Calculated properties

[PBEsol] fcc copper: lattice parameter a = 3.562 angstrom, ρ = 9.337 g/cm^3, average nearest-neighbor distance = 2.519 angstrom, shortest interatomic distance d_min = 2.519 angstrom; vs expt.: a = 3.61 Å (fcc, 298 K), density 8900 kg/m³ (300 K)
[LDA] HfPtS4 (P2/m), sheet, 3 layers (remark: doubtful: the cells may differ in a second way, such as a distortion that only some of them made, so their differences needn't come from the stated change): computed electronic band gap = 0.76 eV
[PBE+D3(BJ)] TiSnSe4 (P3m1), V substituting for Ti, 1 in 4: lattice parameter a = 3.671 angstrom, c-axis lattice parameter = 11.99 angstrom, avg. dopant–NN distance (6 neighbors) = 2.557 angstrom, per-atom volume change ΔV/V0 = -0.905 %
[PBE] ordered Ta₀.₅Nb₀.₅N (Pmm2, orthorhombic), point defect V_Nb⁰, supercell size: 32 atoms: average displacement of first-nearest-neighbor atoms away from the defect site = 0.105 angstrom, displacement d_max of the most displaced host atom = 0.136 angstrom
[PBEsol] Sb₄AsTe₄Br, point defect V_Te⁰ (site 1 of 4) in a sheet, supercell size: 20 atoms (remark: doubtful): ionization energy = 5.35 eV
[PBE] ferroelectric lithium niobate, point defect Cd_Li, 1 in every 8 substituted: computed maximum bandgap in the neighbourhood of the Fermi energy = 2.988 eV, computed electronic gap between occupied and empty levels = 0.000 eV; vs expt.: undoped LiNbO3 (trigonal, R3c): band gap 4.2 eV (single crystal)
[LDA] Sr₄SiIBr₃ (P4̄3m, cubic), point defect V_Sr⁰, relative to the pure elements, supercell of 36 atoms: defect formation energy = 1.65 eV
[PBE] InTe (Fm-3m): average DOS within approximately ±0.2 eV of the Fermi level = 0.500 states/eV per atom, ⟨vF⟩ = 9.303 10⁵ m/s